bare monoclinic ZrO2(-111), C atom (bonded to 3 H and C; one of 4 alike) of intact adsorbed Si(OEt)4, coverage 0.75 per nm²
functional: PBEsol ΔSCF on r²SCAN+rVV10 geometries
remark: its lab check passed, but had no case like this
C 1s core-level binding energy (CLBE, from the surface's pre-adsorption vacuum level, aligned to one measured peak): 290.21 eV

Ru(0001), with a quarter layer of O in hcp hollows (2×2), C atom (bonded to H and 2 C, and to O of the surface) of intact adsorbed CpH, coverage 0.99 per nm²
functional: r²SCAN ΔSCF on r²SCAN+rVV10 geometries
remark: its lab check passed, but had no case like this; a bond of the surface opens
C 1s core-level binding energy (CLBE, Fermi-level reference, aligned to one measured peak): 285.65 eV

bare monoclinic HfO2(001), C atom (bonded to 3 H and Si; one of 3 alike) of intact adsorbed SiMe4, coverage 0.95 per nm²
functional: HSE06 ΔSCF on r²SCAN+rVV10 geometries
remark: its lab check passed, but had no case like this; the surface is metastable, as it has a lower form
C 1s core-level binding energy (CLBE, from the surface's pre-adsorption vacuum level, aligned to one measured peak): 289.70 eV

α-cristobalite SiO2(101) with 4.9 single silanols per nm², C atom (in C4H10InO3; bonded to 3 H and C; one of 2 alike) of the adsorbed product of the step O-InEt2* + O3 → O-InEt(OOOEt)* (earlier: InEt3 binds at O-H and loses Et as C2H6), coverage 0.61 per nm²
functional: r²SCAN ΔSCF on r²SCAN+rVV10 geometries
remark: its lab check passed, but had no case like this; the product may have lower forms
C 1s core-level binding energy (CLBE, from the surface's pre-adsorption vacuum level, aligned to one measured peak): 290.31 eV

adsorbate-free W(110), C atom (in CH3; bonded to 3 H, and to 3 W of the surface) of the adsorbed product of the step NMe2* → NMe* + CH3* (earlier: NMe2 is adsorbed alone), at a coverage of 0.88/nm²
functional: RPBE ΔSCF on r²SCAN+rVV10 geometries
remark: its lab check passed, but had no case like this; the product may have lower forms
C 1s core-level binding energy (CLBE, Fermi-level reference, aligned to one measured peak): 284.53 eV

clean rutile TiO2(110), C atom (in CH3; bonded to 3 H, and to Ti of the surface) of the adsorbed product of the step AlMe3 → AlMe2* + Me*, at a coverage of 0.87/nm²
functional: PBEsol ΔSCF on r²SCAN+rVV10 geometries
remark: its lab check passed, but had no case like this; the product may have lower forms
C 1s core-level binding energy (CLBE, from the surface's pre-adsorption vacuum level, aligned to one measured peak): 288.36 eV